Calculated properties

FeCoPt4Ni2 (space group Pmmm), 1/1 SL | DFT-PBEsol | mean distance from Co to its 12 nearest neighbours: 2.639 Å